Zn substituting for Co in La3Co2Sn7 in P2/m (1 in 4) was studied in PBEsol, where its N(E) within ~0.4 eV of EF equals 0.524 states/eV per atom.
ZrIn2Al in I4/mmm was studied in vdW-DF, where its N(E) within ~0.4 eV of EF equals 0.360 states/eV per atom.